First-principles data

- C₆H₃F₅O₃Se [P1̄]: r²SCAN+D3(BJ) average volume per atom 11.2 Å³ per atom